According to r2SCAN, tetragonal ordered Hf₀.₅Zr₀.₅PtPd₂ (P4/mmm) ((110) biaxial strain, ε = +1.6%) has a strain energy per atom of 7.141 meV atom⁻¹ and an average in-plane stress (σ_xx + σ_yy)/2 (tensile > 0) of 4.252 GPa.

At the CHGNet 0.3.0+D3(BJ) (machine-learned potential) level, orthorhombic SeO₂ (P2₁2₁2₁) (sheared by +3.6% between the [100] and [001] axes) shows a strain energy per atom of 0.845 meV atom⁻¹ and a shear stress of 0.577 GPa.

According to r²SCAN+D3(BJ), trigonal ordered In₀.₈₇₅Ga₀.₁₂₅Te₀.₃₇₅Se₀.₆₂₅ (P3m1) ((0001) biaxial strain, ε = +3%) has a strain energy per atom of 12.49 meV atom⁻¹ and an average in-plane stress (σ_xx + σ_yy)/2 (tensile > 0) of 2.035 GPa.

According to PET-MAD-S 1.6 (machine-learned potential), L12 NbCo₃ (uniaxial [001] strain of -1.6%) has a strain energy per atom of 2.707 meV atom⁻¹ and a uniaxial tensile stress (negative in compression) of -4.539 GPa.

At the PET-MAD-S 1.6 (machine-learned potential) level, monoclinic ordered Ti₂Ru₃BiSb₀.₅As₀.₅ (Cm) ((001) biaxial strain, ε = -2%) shows a strain energy per atom of 12.93 meV atom⁻¹ and an average in-plane stress (σ_xx + σ_yy)/2 (tensile > 0) of -6.245 GPa.

According to r2SCAN, Ba2ZnO3 (Immm) (+2% uniaxial strain along [100], other dimensions held) has a strain energy per atom of 2.264 meV atom⁻¹ and a uniaxial tensile stress (negative in compression) of 2.353 GPa.

At the PET-OMat-S (machine-learned potential) level, rhombohedral Ge₄Si₃C (R3m) ((112̄0) biaxial strain, ε = +1.5%) shows a strain energy per atom of 4.672 meV atom⁻¹ and an average in-plane stress (σ_xx + σ_yy)/2 (tensile > 0) of 2.515 GPa.

According to PBEsol, rhombohedral ordered Mg₀.₄Cd₀.₆Se₀.₆Te₀.₄ (R3m) ((101̄0) biaxial strain, ε_∥ = -4.5%, ε_⊥ = 0) has a strain energy per atom of 42.82 meV atom⁻¹ and an average in-plane stress (σ_xx + σ_yy)/2 (tensile > 0) of -5.372 GPa.